Computed values

crystal & space group & functional & result \\
\hline
BaTm2NiO5 & Pnma & r2SCAN+U & ⟨V$_{Bader}$⟩(Ba) 22.0 Å³; ⟨V$_{Bader}$⟩(Tm) 11.8 Å³; ⟨V$_{Bader}$⟩(Ni) 9.4 Å³; ⟨V$_{Bader}$⟩(O) 12.6 Å³ \\
Ag$_{4}$Au$_{3}$In$_{2}$ & P$\bar{1}$ & r²SCAN & ⟨V$_{Bader}$⟩(Ag) 17.1 Å³; ⟨V$_{Bader}$⟩(Au) 20.7 Å³; ⟨V$_{Bader}$⟩(In) 17.0 Å³ \\
Y$_{6}$P$_{2}$NS$_{3}$ & C2/m & r²SCAN & ⟨V$_{Bader}$⟩(Y) 14.9 Å³; ⟨V$_{Bader}$⟩(P) 28.8 Å³; ⟨V$_{Bader}$⟩(N) 18.9 Å³; ⟨V$_{Bader}$⟩(S) 27.6 Å³ \\
CsBi$_{3}$Se$_{5}$ & Pnma & r2SCAN+rVV10 & ⟨V$_{Bader}$⟩(Cs) 38.2 Å³; ⟨V$_{Bader}$⟩(Bi) 24.1 Å³; ⟨V$_{Bader}$⟩(Se) 36.0 Å³ \\
Sc$_{2}$MgAu$_{4}$Al & R$\bar{3}$m & r²SCAN & ⟨V$_{Bader}$⟩(Sc) 10.5 Å³; ⟨V$_{Bader}$⟩(Mg) 5.9 Å³; ⟨V$_{Bader}$⟩(Au) 26.8 Å³; ⟨V$_{Bader}$⟩(Al) 10.0 Å³ \\
Co$_{2}$AlSi$_{2}$ & P$\bar{3}$m1 & r²SCAN & ⟨V$_{Bader}$⟩(Co) 14.7 Å³; ⟨V$_{Bader}$⟩(Al) 4.7 Å³; ⟨V$_{Bader}$⟩(Si) 13.1 Å³ \\
Hf$_{3}$Ti$_{2}$Cu$_{3}$ & Immm & r²SCAN & ⟨V$_{Bader}$⟩(Hf) 17.1 Å³; ⟨V$_{Bader}$⟩(Ti) 14.0 Å³; ⟨V$_{Bader}$⟩(Cu) 18.5 Å³ \\
La$_{2}$Fe$_{2}$Co$_{15}$ & R$\bar{3}$m & r²SCAN & ⟨V$_{Bader}$⟩(La) 19.3 Å³; ⟨V$_{Bader}$⟩(Fe) 11.3 Å³; ⟨V$_{Bader}$⟩(Co) 12.8 Å³ \\
Ca4MgAl2 & R-3m & r²SCAN & ⟨V$_{Bader}$⟩(Ca) 17.9 Å³; ⟨V$_{Bader}$⟩(Mg) 21.5 Å³; ⟨V$_{Bader}$⟩(Al) 59.9 Å³ \\
C4H3N3O & Pna21 & r2SCAN+rVV10 & ⟨V$_{Bader}$⟩(C) 8.1 Å³; ⟨V$_{Bader}$⟩(H) 2.9 Å³; ⟨V$_{Bader}$⟩(O) 17.7 Å³; ⟨V$_{Bader}$⟩(N) 16.3 Å³ \\
LiTl2Cl3 & Pnma & r2SCAN+rVV10 & ⟨V$_{Bader}$⟩(Li) 3.6 Å³; ⟨V$_{Bader}$⟩(Tl) 30.7 Å³; ⟨V$_{Bader}$⟩(Cl) 31.9 Å³ \\
LaCo2GaN & Cmcm & r²SCAN & ⟨V$_{Bader}$⟩(La) 19.3 Å³; ⟨V$_{Bader}$⟩(Co) 13.6 Å³; ⟨V$_{Bader}$⟩(Ga) 16.0 Å³; ⟨V$_{Bader}$⟩(N) 12.2 Å³ \\
Na$_{2}$Ga$_{2}$O$_{2}$SeS & Pm & r²SCAN & ⟨V$_{Bader}$⟩(Na) 9.6 Å³; ⟨V$_{Bader}$⟩(Ga) 11.2 Å³; ⟨V$_{Bader}$⟩(O) 17.9 Å³; ⟨V$_{Bader}$⟩(Se) 39.1 Å³; ⟨V$_{Bader}$⟩(S) 35.8 Å³ \\
SrAg$_{4}$Ga & Cmmm & r²SCAN & ⟨V$_{Bader}$⟩(Sr) 19.7 Å³; ⟨V$_{Bader}$⟩(Ag) 21.8 Å³; ⟨V$_{Bader}$⟩(Ga) 19.4 Å³ \\
Mg$_{4}$RhCu & P4/mmm & r²SCAN & ⟨V$_{Bader}$⟩(Mg) 7.3 Å³; ⟨V$_{Bader}$⟩(Rh) 38.3 Å³; ⟨V$_{Bader}$⟩(Cu) 35.1 Å³ \\
VNi$_{4}$Pt$_{3}$ & I4/mmm & r²SCAN & ⟨V$_{Bader}$⟩(V) 9.3 Å³; ⟨V$_{Bader}$⟩(Ni) 10.5 Å³; ⟨V$_{Bader}$⟩(Pt) 16.6 Å³ \\
Ag2ZnAl3 & P4/mmm & r²SCAN & ⟨V$_{Bader}$⟩(Ag) 19.6 Å³; ⟨V$_{Bader}$⟩(Zn) 16.7 Å³; ⟨V$_{Bader}$⟩(Al) 13.7 Å³ \\
Ti3CrCo2 & Cmmm & r²SCAN & ⟨V$_{Bader}$⟩(Ti) 10.3 Å³; ⟨V$_{Bader}$⟩(Cr) 16.2 Å³; ⟨V$_{Bader}$⟩(Co) 17.2 Å³ \\
V$_{3}$S$_{5}$ & P$\bar{1}$ & r²SCAN & ⟨V$_{Bader}$⟩(V) 9.3 Å³; ⟨V$_{Bader}$⟩(S) 22.8 Å³ \\
Y6MnSn2 & P-62m & r²SCAN & ⟨V$_{Bader}$⟩(Y) 20.8 Å³; ⟨V$_{Bader}$⟩(Mn) 42.4 Å³; ⟨V$_{Bader}$⟩(Sn) 45.3 Å³ \\
NaU$_{2}$O$_{2}$Br$_{6}$ & Immm & r2SCAN+rVV10 & ⟨V$_{Bader}$⟩(Na) 11.5 Å³; ⟨V$_{Bader}$⟩(U) 18.5 Å³; ⟨V$_{Bader}$⟩(O) 16.7 Å³; ⟨V$_{Bader}$⟩(Br) 39.1 Å³ \\
Sc3Ag4Al2 & C2/m & r²SCAN & ⟨V$_{Bader}$⟩(Sc) 12.1 Å³; ⟨V$_{Bader}$⟩(Ag) 25.9 Å³; ⟨V$_{Bader}$⟩(Al) 15.0 Å³ \\
Li$_{5}$Fe$_{3}$Sn$_{2}$O$_{10}$ & P$\bar{1}$ & r2SCAN+U & ⟨V$_{Bader}$⟩(Li) 3.1 Å³; ⟨V$_{Bader}$⟩(Fe) 8.6 Å³; ⟨V$_{Bader}$⟩(Sn) 9.7 Å³; ⟨V$_{Bader}$⟩(O) 13.6 Å³ \\
RhIrPt$_{2}$ & Pmm2 & r²SCAN & ⟨V$_{Bader}$⟩(Rh) 13.2 Å³; ⟨V$_{Bader}$⟩(Ir) 14.8 Å³; ⟨V$_{Bader}$⟩(Pt) 15.2 Å³ \\
Nb$_{3}$TeBr$_{3}$Cl$_{4}$ & P3m1 & r2SCAN+rVV10 & ⟨V$_{Bader}$⟩(Nb) 14.0 Å³; ⟨V$_{Bader}$⟩(Te) 33.9 Å³; ⟨V$_{Bader}$⟩(Br) 31.9 Å³; ⟨V$_{Bader}$⟩(Cl) 27.9 Å³ \\
Y$_{3}$In$_{3}$TiSe$_{8}$ & R$\bar{3}$m & r2SCAN+rVV10 & ⟨V$_{Bader}$⟩(Y) 15.2 Å³; ⟨V$_{Bader}$⟩(In) 27.7 Å³; ⟨V$_{Bader}$⟩(Ti) 10.3 Å³; ⟨V$_{Bader}$⟩(Se) 34.0 Å³ \\
LaMn$_{2}$O$_{5}$ & Pbam & r2SCAN+U & ⟨V$_{Bader}$⟩(La) 17.4 Å³; ⟨V$_{Bader}$⟩(Mn) 8.0 Å³; ⟨V$_{Bader}$⟩(O) 12.6 Å³ \\
Cs4Pa3USe12 & Im-3m, cubic & r2SCAN+rVV10 & ⟨V$_{Bader}$⟩(Cs) 37.1 Å³; ⟨V$_{Bader}$⟩(Pa) 19.9 Å³; ⟨V$_{Bader}$⟩(U) 19.7 Å³; ⟨V$_{Bader}$⟩(Se) 36.0 Å³ \\
CsRbGeTe$_{3}$ & C2/m & r2SCAN+rVV10 & ⟨V$_{Bader}$⟩(Cs) 41.8 Å³; ⟨V$_{Bader}$⟩(Rb) 31.0 Å³; ⟨V$_{Bader}$⟩(Ge) 20.6 Å³; ⟨V$_{Bader}$⟩(Te) 54.0 Å³ \\
Lu$_{2}$GeO$_{5}$ & P2$_{1}$/c & r²SCAN & ⟨V$_{Bader}$⟩(Lu) 11.8 Å³; ⟨V$_{Bader}$⟩(Ge) 8.1 Å³; ⟨V$_{Bader}$⟩(O) 14.2 Å³ \\
MgHfPtCu & F$\bar{4}$3m & r²SCAN & ⟨V$_{Bader}$⟩(Mg) 5.4 Å³; ⟨V$_{Bader}$⟩(Hf) 13.7 Å³; ⟨V$_{Bader}$⟩(Pt) 28.5 Å³; ⟨V$_{Bader}$⟩(Cu) 17.9 Å³ \\
Ge$_{2}$VF$_{8}$ & P$\bar{1}$ & r2SCAN+U+rVV10 & ⟨V$_{Bader}$⟩(Ge) 18.6 Å³; ⟨V$_{Bader}$⟩(V) 6.6 Å³; ⟨V$_{Bader}$⟩(F) 14.4 Å³ \\